Calculated properties

We ran r2SCAN on Rb2CuPo2 [Ibam] (+1% biaxial strain in the (001) plane) and found that its longest distance from Po to its first shell of neighbours is 2.715 Å and its strain normal to the (001) plane is -0.543 %.